DFT results

Within r2SCAN+rVV10, the band of the Si-H stretch of SiH bonded to two Cl and O (one mode per cell) at the reacting site after the step O-H* + SiHCl3 → O-SiHCl2* + HCl on a-SiO2 surface at a coverage of 4.1 OH/nm² (1.5 nm² per periodic cell) (remark: one small patch, and a learned potential made the glass; the product may have lower forms) is found to have a mean length of the stretching bonds of 1.462 Å and a Cartesian force constant between the bond's two atoms (along the bond) of 18.8 eV/Å².